Simulation summary

| Crystal | Space group | Method | Remark | Total energy with respect to the pyrite-type structure [meV per atom] |
|---|---|---|---|---|
| nickel diselenide (NiSe₂) | P6₃/mmc | r2SCAN meta-GGA | doubtful: it includes the strain energy of another functional's geometry | 109.8 |